Computed values

r2SCAN predicts that Sr3B2N4 (space group Pm-3m) (remark: without LO-TO splitting) has a top zone-centre optical mode of 1748 1/cm.

r2SCAN predicts that Sc2S3 (space group C2/m, #12) (remark: without LO-TO splitting) has a top zone-centre optical mode of 356 1/cm.

r2SCAN gives Sr3Ga3TaSi2O14 (space group P321) (remark: without LO-TO splitting) a top zone-centre optical mode of 1000 1/cm.

r2SCAN predicts that Sr2ScO3Cl (space group P4/nmm, #129) (remark: without LO-TO splitting) has a top zone-centre optical mode of 660 1/cm.

r2SCAN gives Ba3ZnON2 (space group P4/mmm) (remark: without LO-TO splitting) a top zone-centre optical mode of 650 1/cm.

r2SCAN predicts that P4ON6 (space group Pnnm) (remark: without LO-TO splitting) has a top zone-centre optical mode of 1440 1/cm.

r2SCAN predicts that Sr2InTiS5 (space group Cmc21) (remark: without LO-TO splitting) has a top zone-centre optical mode of 380 1/cm.

r2SCAN gives Al2GeS (space group I-42d, #122) (remark: without LO-TO splitting) a top zone-centre optical mode of 400 1/cm.

r²SCAN+rVV10 predicts that C12H12N2O6 (space group P-1, #2) (remark: without LO-TO splitting) has a top zone-centre optical mode of 3239 1/cm.

r2SCAN gives Ca2ZnP2 (space group P63/mmc) (remark: has imaginary modes; without LO-TO splitting) a top zone-centre optical mode of 328 1/cm.

r²SCAN+rVV10 gives K2AgBi (space group Cmcm, #63) (remark: without LO-TO splitting) a top zone-centre optical mode of 171 1/cm.

r2SCAN gives Hf3SiO8 (space group P-43m, #215) (remark: without LO-TO splitting) a top zone-centre optical mode of 829 1/cm.